DFT results

[PBEsol] AlN [F-43m], (110) surface, 9.3 Å film: computed E_gap = 2.62 eV; vs expt.: bulk AlN (zincblende, F-43m): band gap = 5.4 eV (indirect)
[PBEsol] MgCrO₄ (magnesium chromate) [I4₁/amd], (110) surface plane, thickness t = 9.4 Å (remark: doubtful): surface energy σ = 0.60 J m⁻²
[PBE] L10 AgAu (remark: doubtful): average nearest-neighbor distance ⟨d_NN⟩ = 2.909 Å
[PET-MAD-S 1.6 (machine-learned potential)] lead tin selenide (PbSn₄Se₅) [I4/mmm]: formation enthalpy = -0.47 eV/atom
[PBEsol] BaSrTe₄O₁₂ [Amm2]: mean high-frequency relative permittivity = 4.666, orientationally averaged refractive index in the long-wavelength limit = 2.160
[PBEsol] platinum gallium antimonide (Pt₂GaSb) [Pmn2₁], (100) surface plane, thickness t = 5.7 Å: surface energy σ = 1.24 J m⁻²
[PBEsol] Mo (molybdenum), film, in (001) orientation,, around 11 Å in thickness: lattice parameter a = 3.128 Å, average nearest-neighbor distance ⟨d_NN⟩ = 2.653 Å, z_max − z_min of the atomic positions = 9.092 Å
[PBEsol] intermetallic RhCo₄ [Immm], (010) surface plane, thickness t = 7.0 Å: average nearest-neighbor distance ⟨d_NN⟩ = 2.393 Å, film thickness (nucleus to nucleus) = 5.212 Å, shortest interatomic distance = 2.341 Å
[r2SCAN] intermetallic FeCo₂, film, in (001) orientation,, ~8 Å slab cut parallel to the {0001} planes of the hexagonal parent structure: magnetic moment = 2.10 μ_B/atom
[optB86b-vdW] WSeS (tungsten sulfoselenide) [C2/m], isolated sheet, 1-layer slab (remark: doubtful: it includes the strain energy of another functional's geometry): formation enthalpy = -0.70 eV/atom
[PBEsol] MnAs (manganese arsenide) [Pnma], (100) surface plane, thickness t = 5.4 Å: DOS near E_F (about ±0.2 eV) = 0.701 states/eV per atom, spin polarization near the Fermi level = -17.80 %, largest local magnetic moment (spin contribution) = 3.049 μB
[HSE06@PBE] β-Li2SO4 [P21/c], (100) surface, 8.1 Å film: computed minimum direct energy gap = 7.575 eV
[LDA] Al₂AsN [P4/mmm]: volume per atom = 13.3 Å³/atom
[revTPSS] Li₂Cu₂SeTe [P4mm], bromine-on-tellurium substitution, 1 in every 4 substituted (remark: doubtful: it includes the strain energy of another functional's geometry): substitutional energy = 0.45 eV
[PET-MAD-S 1.6 (machine-learned potential)] HfMoAs4 [Cm], (010) surface, 8.4 Å film: surface energy σ = 1.56 J m⁻²
[MACE-MPA-0 (machine-learned potential)] ordered AlAs₀.₅Sb₀.₅ [P4̄m2], tellurium-on-arsenic substitution, 1 in every 8 substituted: substitutional energy = 0.20 eV